Calculated properties

1. triclinic CrRh₂Se₄ (space group P1̄), neutral Se vacancy (V_Se) (4-fold site), 28-atom host supercell, chemical potentials taken from the elemental phases: r²SCAN ΔEf 2.34 eV
2. rhombohedral YScCSe(112̄0) surface (space group R3m), 8.9 Å thick: r²SCAN E_vac − E_CBM 3.08 eV